First-principles data

Q: What does DFT-PBE give for WMoO6 in Pmm2, No. 25 ((001) plane strained biaxially by -2.4%)?
A: The mean in-plane stress σ_∥ (positive = tensile) is -8.399 GPa.